First-principles data

- La2RhGe3 (P6/mmm): r2SCAN crystallographic density Dx 7.24 g/cm³, signed distance to the hull of all other phases (positive above) -35 meV atom⁻¹, cohesive energy Ec 5.13 eV atom⁻¹, DOS at the Fermi level 0.49 per eV per atom
- Heusler Cu2MnSn: PBEsol crystallographic density Dx 8.70 g/cm³, signed distance to the hull of all other phases (positive above) 161 meV atom⁻¹, DOS at the Fermi level 0.39 per eV per atom
- FeZrTaO6 (P42nm): r2SCAN+U crystallographic density Dx 6.67 g/cm³, signed distance to the hull of all other phases (positive above) 41 meV atom⁻¹
- PtGeS (Pca21): r2SCAN+rVV10 crystallographic density Dx 9.79 g/cm³, signed distance to the hull of all other phases (positive above) -232 meV atom⁻¹, cohesive energy Ec 5.11 eV atom⁻¹
- MnCo5Ga2 (I4/mmm): r2SCAN crystallographic density Dx 8.75 g/cm³, signed distance to the hull of all other phases (positive above) 28 meV atom⁻¹, cohesive energy Ec 4.19 eV atom⁻¹, DOS at the Fermi level 0.27 per eV per atom
- Mn5Al2B2 (Cmce): r2SCAN crystallographic density Dx 5.67 g/cm³, signed distance to the hull of all other phases (positive above) 108 meV atom⁻¹, cohesive energy Ec 4.22 eV atom⁻¹, DOS at the Fermi level 0.38 per eV per atom
- Hf4C3P (R-3m): r2SCAN crystallographic density Dx 11.77 g/cm³, signed distance to the hull of all other phases (positive above) 21 meV atom⁻¹, cohesive energy Ec 7.61 eV atom⁻¹, DOS at the Fermi level 0.13 per eV per atom
- TaVC (P3m1): PBEsol crystallographic density Dx 11.09 g/cm³, signed distance to the hull of all other phases (positive above) 58 meV atom⁻¹, DOS at the Fermi level 0.31 per eV per atom
- Mn3Co3Ga2 (Pmmm): r2SCAN crystallographic density Dx 7.82 g/cm³, signed distance to the hull of all other phases (positive above) 41 meV atom⁻¹, cohesive energy Ec 3.90 eV atom⁻¹, DOS at the Fermi level 0.53 per eV per atom
- Fe9Ga7O24 (P1): r2SCAN crystallographic density Dx 5.48 g/cm³, signed distance to the hull of all other phases (positive above) 20 meV atom⁻¹, cohesive energy Ec 5.09 eV atom⁻¹
- AgZnInTe3 (C2221): r2SCAN+rVV10 crystallographic density Dx 5.88 g/cm³, signed distance to the hull of all other phases (positive above) 10 meV atom⁻¹, cohesive energy Ec 2.89 eV atom⁻¹
- MnPdO4 (Cmmm): r2SCAN+U crystallographic density Dx 6.29 g/cm³, signed distance to the hull of all other phases (positive above) 36 meV atom⁻¹, DOS at the Fermi level 0.08 per eV per atom
- BaSr2O3 (Fddd): r2SCAN crystallographic density Dx 5.39 g/cm³, signed distance to the hull of all other phases (positive above) 22 meV atom⁻¹, cohesive energy Ec 5.24 eV atom⁻¹
- Sb2AsS2 (C2/m): r2SCAN+rVV10 crystallographic density Dx 5.17 g/cm³, signed distance to the hull of all other phases (positive above) -9 meV atom⁻¹, cohesive energy Ec 3.17 eV atom⁻¹; vs expt.: density = 5.21 g/cm³ (paakkonenite)
- diamond cubic elemental silicon (Fd-3m): r2SCAN crystallographic density Dx 2.31 g/cm³, signed distance to the hull of all other phases (positive above) 0 meV atom⁻¹, cohesive energy Ec 4.67 eV atom⁻¹; vs expt.: density = 2.33 g/cm³ (bulk), cohesive energy = 4.63 eV per atom (0 K)
- delafossite AgScO2 (R-3m): r2SCAN crystallographic density Dx 5.57 g/cm³, cohesive energy Ec 5.64 eV atom⁻¹
- Bi2NiO6 (P-31m): r2SCAN+U crystallographic density Dx 8.41 g/cm³, signed distance to the hull of all other phases (positive above) 144 meV atom⁻¹
- Ba11Cd6Sb12 (C2/m): r2SCAN+rVV10 crystallographic density Dx 5.78 g/cm³, signed distance to the hull of all other phases (positive above) -2 meV atom⁻¹, cohesive energy Ec 3.32 eV atom⁻¹
- LiSrPO4 (lithium strontium orthophosphate) (P61): r2SCAN crystallographic density Dx 3.55 g/cm³, signed distance to the hull of all other phases (positive above) 13 meV atom⁻¹, cohesive energy Ec 5.52 eV atom⁻¹
- MgTi4N5 (C2/m): r2SCAN crystallographic density Dx 4.98 g/cm³, signed distance to the hull of all other phases (positive above) 5 meV atom⁻¹, cohesive energy Ec 6.24 eV atom⁻¹, DOS at the Fermi level 0.36 per eV per atom
- Mo2SbS2 (P21/m): r2SCAN crystallographic density Dx 6.53 g/cm³, signed distance to the hull of all other phases (positive above) -7 meV atom⁻¹, cohesive energy Ec 4.55 eV atom⁻¹, DOS at the Fermi level 0.36 per eV per atom
- ordered AlAs0.5P0.5 (P-4m2): r2SCAN+rVV10 crystallographic density Dx 3.08 g/cm³, signed distance to the hull of all other phases (positive above) 6 meV atom⁻¹, cohesive energy Ec 4.19 eV atom⁻¹
- BN (boron nitride) (P63/mmc): r2SCAN crystallographic density Dx 2.21 g/cm³, signed distance to the hull of all other phases (positive above) -1220 meV atom⁻¹, cohesive energy Ec 6.87 eV atom⁻¹; vs expt.: density = 2.3 g/cm³ (hexagonal), cohesive energy = 6.6 eV per atom (hexagonal)
- RbSrBO3 (P63/mmc): r2SCAN crystallographic density Dx 4.10 g/cm³, signed distance to the hull of all other phases (positive above) 22 meV atom⁻¹, cohesive energy Ec 5.57 eV atom⁻¹